CaAlB3O7 [Pc, No. 7]
functional: DFT (r2SCAN)
remark: without LO-TO splitting
highest zone-center phonon frequency: 1198 cm-1